* a-InGaZnO4 at a low density of 5.53 g/cm³, Zn atom (neighbours O at 1.94, 2.00 and 2.03 Å; nearest metal Zn at 2.74 Å; 2.17 Å from the defect) at an O vacancy holding one H (charge 0; as H on metal; the missing O was bonded to 3 In and 1 Zn; nearest metals In at 1.8 Å, Zn at 2.2 Å, In at 2.5 Å, In at 2.7 Å and In at 2.8 Å): r2SCAN meta-GGA (remark: not checked against measurements; a learned potential made the glass; it may ionize in a larger cell; the isotropic part lacks core polarization; this form is never the stable one in HSE06) isotropic part of the ⁶⁷Zn hyperfine interaction 250 MHz, ⁶⁷Zn hyperfine principal value (smallest in magnitude) 237 MHz, intermediate-magnitude principal component of the zinc-67 hyperfine interaction 242 MHz, ⁶⁷Zn hyperfine tensor eigenvalue of greatest magnitude 269 MHz